1. OH-terminated amorphous SiO2 (4.1 OH nm⁻²), band of the O-H stretch of weakly hydrogen-bonded OH bonded to Si (the higher in wavenumber of 2 such; one mode per cell) at the reacting site before the step O-H* + O-MoCl4* → (O)2MoCl3* + HCl (earlier: MoCl5 binds at O-H and loses Cl as HCl), cell area 1.5 nm²: rev-vdW-DF2 (remark: such values missed their lab check in r2SCAN+rVV10; one small patch, and a learned potential made the glass) wave number (harmonic) 3618 cm-1
2. β-silicon nitride, C–Ti defect pair (C_Si–Ti_Si), charge -2, C1 symmetry, local vibrational mode: the highest of 2 found about its light atoms, mainly a stretch of N-C: RPBE at r2SCAN's lattice (remark: the ground state's spin is unsure; the defect has a further local mode, which wasn't calculated; further local modes may be missing) wave number within the harmonic approximation 1197 cm-1
3. silicon, In–H defect pair (In_Si–H_i), charge 0, C1 but nearly Cs symmetry, local vibrational mode: the 2nd highest of 2: DFT (r2SCAN) (remark: less sure, as it changed much in a smaller cell) wave number within the harmonic approximation 673 cm-1, harmonic LVM frequency ω with one ³⁰Si instead of ²⁸Si at a distance of 1.49 Å from the defect H atom 670 cm-1
4. hydroxylated monoclinic HfO2(-111), with 2.3 terminal OH and 2.3 bridging OH per nm², band of the rock of CH2 bonded to C and Zn (one mode per cell) at the reacting site after the step O-H* + ZnEt2 → O-ZnEt* + C2H6, 1.3 nm² cell: DFT (PBEsol) (remark: such values missed their lab check in r2SCAN+rVV10; the product may have lower forms) wave number (harmonic) 619 cm-1
5. H-covered In0.5Ga0.5P(001)-2×2, band of the P-P stretch of PH2 bonded to P (mixed with the motion of the slab's own bonds; one mode per cell) at the reacting site after the step PH3(g) + H* → PH2* + H2(g) (at a surface P atom; with one H on each dimer), cell area 1.3 nm²: rev-vdW-DF2 (remark: the product may have lower forms) wave number (harmonic) 446 cm-1
6. gaseous SOI2⁺, doublet, rearranged, cation of: diiodooxosulfur: ωB97X-D3(BJ) harmonic frequency 1 of 6 (lowest to highest) 138 cm-1, harmonic frequency 2 of 6 (lowest to highest) 164 cm-1, harmonic frequency 3 of 6 (lowest to highest) 251 cm-1, harmonic frequency 4 of 6 (lowest to highest) 329 cm-1, harmonic frequency 5 of 6 (lowest to highest) 402 cm-1, harmonic frequency 6 of 6 (lowest to highest) 1340 cm-1